Calculated properties

Formula  System  Method  Remark  Result
the reaction MoO2Cl2* → MoO2Cl* + Cl* on Si-terminated Mo5Si3(110)  -  r2SCAN+rVV10//rev-vdW-DF2  the same calculation in rev-vdW-DF2 missed its lab check; the barrier may be too low, as DFT didn't follow the whole path; it probably has a faster way to split  activation barrier from the adsorbed reactant 0.54 eV; energy of the transition state relative to the gas-phase reactant -2.49 eV
surface reaction BCl(ads) → B(ads) + Cl(ads) on Ni(111)  -  RPBE//rev-vdW-DF2  -  activation barrier from the adsorbed reactant 1.53 eV
the reaction SiHN(CH3)2* → N(CH3)2* + SiH* on Si-terminated NiSi2(111)  -  RPBE//rev-vdW-DF2  -  activation barrier from the adsorbed reactant 0.34 eV
dissociation of adsorbed PFO into adsorbed PO and F on Ir(111)  -  optB88-vdW//rev-vdW-DF2  the same calculation in rev-vdW-DF2 missed its lab check  activation barrier from the adsorbed reactant 0.95 eV
the reaction Ru(CH3C(CH)CHC(CH2)CH3)* → Ru* + CH3C(CH)CHC(CH2)CH3* on Ru(0001)  -  optB88-vdW//rev-vdW-DF2  the same calculation in rev-vdW-DF2 missed its lab check  activation barrier from the adsorbed reactant 0.52 eV
the reaction TaCl5* → TaCl4* + Cl* on Al-terminated Al3Ta(110)  -  r2SCAN+rVV10//rev-vdW-DF2  the same calculation in rev-vdW-DF2 missed its lab check; the program warned about an electronic state  activation barrier from the adsorbed reactant 0.36 eV; energy of the transition state relative to the gas-phase reactant -2.21 eV
dissociation of adsorbed CHNH into adsorbed CNH and H on Mo(111)  -  RPBE//rev-vdW-DF2  -  activation barrier from the adsorbed reactant 0.33 eV
MoF4* dissociation to MoF3* and F* on Mo/Si-terminated t-MoSi2(110)  -  r2SCAN+rVV10//rev-vdW-DF2  the same calculation in rev-vdW-DF2 missed its lab check  activation barrier from the adsorbed reactant 0.72 eV
O–Si bond cleavage in adsorbed SiO, leaving O* and Si*, on CoAl(110) with mixed Al/Co termination  -  RPBE//rev-vdW-DF2  -  activation barrier from the adsorbed reactant 0.42 eV; energy of the transition state relative to the gas-phase reactant -1.68 eV
the reaction Ru(cyclo[C(CHCH3)CHCHCHCH])* → Ru* + cyclo[C(CHCH3)CHCHCHCH]* on Al-terminated RuAl(100)  -  RPBE//rev-vdW-DF2  DFT didn't follow the whole path; the saddle is mainly another motion than the bond's breaking  activation barrier from the adsorbed reactant 1.20 eV
cleavage of chlorine from surface-bound SiCl2I2, with SiClI2 and Cl both staying adsorbed, on TaSi2(10-12) terminated by silicon  -  RPBE//rev-vdW-DF2  the reactant is unbound in this method, so this means little  activation barrier from the adsorbed reactant 0.52 eV
Rh(acac)2* → Rh(CH3C(O)CHC(CH2)O)(acac)* + H* on Rh(211)  acac: acetylacetonate  rev-vdW-DF2  this method missed its lab check  activation barrier from the adsorbed reactant 0.35 eV
bond scission of adsorbed SiFN(CH3)2 that gives N(CH3)2* and SiF* on the Si-terminated (111) surface of CoSi2  -  RPBE//rev-vdW-DF2  -  activation barrier from the adsorbed reactant 0.28 eV
surface reaction Ni(CH2CHCH2)_ads → Ni(CH2CHCH)_ads + H_ads on NiAl(110), Al/Ni termination  -  r2SCAN+rVV10//rev-vdW-DF2  the same calculation in rev-vdW-DF2 missed its lab check  activation barrier from the adsorbed reactant 1.19 eV
cleavage of hydrogen from surface-bound CH2NH2, with CH2NH and H both staying adsorbed, on Mo3Si(110) terminated by silicon  -  r2SCAN+rVV10//rev-vdW-DF2  the same calculation in rev-vdW-DF2 missed its lab check  activation barrier from the adsorbed reactant 1.39 eV
cleavage of hydrogen from surface-bound AlHCl, with AlCl and H both staying adsorbed, on Al3Ti(110) terminated by aluminum  -  RPBE//rev-vdW-DF2  -  activation barrier from the adsorbed reactant 0.35 eV
dissociation of adsorbed WO(OH)Cl2 into adsorbed WO2Cl2 and H on W(110)  -  optB88-vdW//rev-vdW-DF2  the same calculation in rev-vdW-DF2 missed its lab check  activation barrier from the adsorbed reactant 0.65 eV
reaction Ir(CH3C(O)CHC(CH2)O)(acac)2* → Ir(acac)2* + CH3C(O)CHC(CH2)O* on Al/Ir-terminated IrAl(110)  acac: acetylacetonate  r2SCAN+rVV10//rev-vdW-DF2  the same calculation in rev-vdW-DF2 missed its lab check; the barrier may be far too high, as the path may not begin at the reactant's lowest pose; only an estimate, as no saddle converged  activation barrier from the adsorbed reactant 0.65 eV
surface reaction CH3CH2CH2CH2_ads → CH3CH2CH2CH_ads + H_ads on NiSi(111), Ni/Si termination  -  rev-vdW-DF2  this method missed its lab check; the barrier may be too low, as DFT didn't follow the whole path  activation barrier from the adsorbed reactant 1.37 eV
surface reaction SiClN(CH3)2_ads → SiN(CH3)2_ads + Cl_ads on Ti5Si3(0001), Si/Ti termination  -  optB88-vdW//rev-vdW-DF2  the same calculation in rev-vdW-DF2 missed its lab check; the program warned about an electronic state  activation barrier from the adsorbed reactant 1.18 eV
dissociation of adsorbed CHCHCHCCH into adsorbed CHCCHCHC and H on Cu(111)  -  rev-vdW-DF2  this method missed its lab check  activation barrier from the adsorbed reactant 1.09 eV
AlH(CH3)2Cl* → AlH(CH3)Cl* + CH3* on Al/Sc-terminated Al3Sc(111)  -  optB88-vdW//rev-vdW-DF2  the same calculation in rev-vdW-DF2 missed its lab check  activation barrier from the adsorbed reactant 0.92 eV
the reaction SiCl2I2* → SiCl2I* + I* on Si/Ti-terminated C54-TiSi2(131) (axes a < b < c)  -  r2SCAN+rVV10//rev-vdW-DF2  the same calculation in rev-vdW-DF2 missed its lab check; an adsorbate has partly split; it probably has a faster way to split  activation barrier from the adsorbed reactant 0.00 eV
reaction W((CH3)3CN)2* → W(CH3C(CH2)(CH3)N)((CH3)3CN)* + H* on Si-terminated tetragonal WSi2(112)  -  RPBE//rev-vdW-DF2  -  activation barrier from the adsorbed reactant 1.61 eV